TiTaWSi6 in P2, -1.5% uniaxial strain along [001] by r2SCAN => longest distance from W to its first shell of neighbours 2.727 Å, mean transverse strain 0.222 %
KLaTi2O6 in I-42m, No. 121, ε_biax = -1.5% in the (001) plane by LAK => computed smallest direct gap 2.740 eV
Sc2InN3 in C2/m, No. 12, strained +4.5% in shear between [001] and [010] by PBEsol => mean distance to the nearest neighbour 2.227 Å, shortest distance from N to its first shell of neighbours 2.192 Å, longest distance from N to its first shell of neighbours 2.327 Å
Hf2GeSiO8 in I-4, -1% biaxial strain in the (100) plane by PBE => computed band gap 4.40 eV
Al2PAs in Pmn21, No. 31 by PBEsol => computed band gap 1.26 eV
LiLaSb2 in P4/nmm, -0.75% biaxial strain in the (001) plane by PBEsol (remark: doubtful) => density of states within about 0.2 eV of the Fermi level 0.199 states/eV per atom
Na3AgS2 in Ibam, No. 72, ε_biax = +0.5% in the (001) plane by PBEsol => lowest optical phonon at the zone centre (negative if imaginary) 22.59 cm⁻¹, mean electronic relative permittivity 4.177, long-wavelength refractive index (mean over directions) 2.044
TaPtSe2Te2 in P2/m, No. 10 by MACE-MPA-0 (machine-learned potential) (remark: doubtful: it includes the strain energy of another functional's geometry) => formation energy -0.39 eV per atom